Simulation summary

crystal & symmetry & system & measured & functional & heat of formation [eV atom⁻¹] \\
\hline
Zn$_{2}$AsN$_{3}$ & Cmc2$_{1}$ & - & - & r2SCAN meta-GGA & -0.10 \\
CuZn2AlTe4 & I-42m & - & - & r2SCAN+rVV10 & -0.47 \\
GdAg4Cd & F-43m & - & - & r2SCAN meta-GGA & -0.20 \\
Ni$_{2}$Ge$_{3}$O$_{8}$ & C2/m & - & - & r2SCAN+U & -1.66 \\
LaAg$_{3}$S$_{3}$ & R-3 & - & - & r2SCAN meta-GGA & -0.96 \\
Zr2Te3S3 & Pm & - & - & r2SCAN+rVV10 & -1.05 \\
UNi$_{4}$Cu & F-43m & - & - & r2SCAN meta-GGA & -0.21 \\
monoclinic MnGeO$_{3}$ & - & - & - & r2SCAN+U & -2.00 \\
Hf$_{3}$SiN & Cmcm & - & - & r2SCAN meta-GGA & -1.25 \\
Cs2TeO4 & Pnma & - & - & r2SCAN+rVV10 & -1.58 \\
ordered CdSiSb$_{0.5}$As$_{1.5}$ & C2 & - & - & HSE06 hybrid DFT & -0.12 \\
BaSr2O3 & Immm & - & - & HSE06 hybrid DFT & -2.67 \\
kotulskite (PdTe) & - & - & formation enthalpy = -9 kcal/mol (298 K) & r2SCAN+rVV10 & -0.36 \\
AgZnGaSe$_{3}$ & Cm & - & - & HSE06 hybrid DFT & -0.66 \\
TlCuHfS$_{3}$ & Cmcm & - & - & r2SCAN+rVV10 & -1.18 \\
Ti4ZnN2 & P63/mmc & - & - & r2SCAN meta-GGA & -1.26 \\
Ti$_{4}$Co$_{3}$ & R-3 & - & - & r2SCAN meta-GGA & -0.28 \\
BaPd$_{5}$P$_{3}$ & Cmcm & - & - & r2SCAN meta-GGA & -0.74 \\
Pd$_{4}$As$_{3}$Se$_{5}$ & R3 & - & - & r2SCAN meta-GGA & -0.35 \\
Mn2CuAl3 & Cmmm & no spin & - & r2SCAN meta-GGA & -0.06 \\
stibioclaudetite (SbAsO3) & P21/c & - & - & r2SCAN+rVV10 & -1.39 \\
MnNi$_{3}$Ga & C2/c & - & - & r2SCAN meta-GGA & -0.28 \\
Rb2PtCl2F4 & I4/mmm & - & - & optB86b-vdW & -1.99 \\
ordered CaSnAs$_{0.5}$P$_{1.5}$ & C2 & - & - & r2SCAN+rVV10 & -0.60 \\
MgPdZn$_{2}$ & Fm-3m & - & - & r2SCAN+rVV10 & -0.36 \\
Sb$_{3}$Se$_{4}$ & R-3m & - & - & optB86b-vdW & -0.18 \\
Ca4Ti4O11 & P1 & - & - & r2SCAN+U & -3.30 \\
Ti$_{4}$WIr$_{3}$ & Im-3m & - & - & r2SCAN meta-GGA & -0.79 \\
pseudobrookite-type Al$_{2}$TiO$_{5}$ & - & - & formation enthalpy = -2625.5 kJ/mol (298 K) & r2SCAN meta-GGA & -3.29 \\
Cu$_{2}$CdO$_{4}$ & I4$_{1}$/a & - & - & r2SCAN+U+rVV10 & -0.86 \\
BiGaO$_{3}$ & Pcca & - & - & r2SCAN+rVV10 & -1.73 \\
BaMo$_{2}$(PO$_{4}$)$_{3}$ & Cc & - & - & r2SCAN+U & -2.56 \\